When an O atom (bonded to 1 In, 1 Ga and 1 Zn; 2.57 Å from the defect) at interstitial H (charge -1; as a hydroxyl; nearest metals Ga at 2.4 Å, In at 2.5 Å, In at 2.8 Å, In at 3.0 Å and In at 3.6 Å) in amorphous In-Ga-Zn oxide (In:Ga:Zn = 3:2:1) is calculated with r2SCAN (remark: not checked against measurements; a learned potential made the glass; it may ionize in a larger cell; metals trap two of the electrons, and in HSE06 such forms are almost never as stable as charge +1; without the cell's charged background, about 0.2 eV higher per unit of positive charge; with the core hole its sign may differ), the initial-state O 1s binding-energy shift (relative to its element's mean in the defect-free film) is -0.28 eV and the initial-state O 1s binding-energy shift (relative to the same atom without the defect) is -0.28 eV.